Simulation summary

According to WC, rock-salt VC (remark: doubtful: it includes the strain energy of another functional's geometry) has a formation energy of -0.49 eV/atom. In the lab, VC (Fm-3m) shows a formation enthalpy of -100.9 kJ/mol, or -0.5229 eV/atom (NaCl type).
According to DFT-LDA, Al3MgSr2 [Cm] has a density of states within about 0.2 eV of the Fermi level of 0.495 states/eV per atom.
According to MACE-MPA-0 (machine-learned potential), RuV7 [Im-3m] has a formation energy of -0.17 eV/atom.
At the PBE0 level, KAuSe2O8 [P-1] shows an onset of strong absorption (10 per μm) of 5.069 eV, a reflectance at 589 nm of 8.091 %, a refractive index at 589 nm of 1.795, an extinction coefficient at 589 nm of 0.000, a refractive index at 193 nm of 1.827 and an extinction coefficient at 193 nm of 0.388.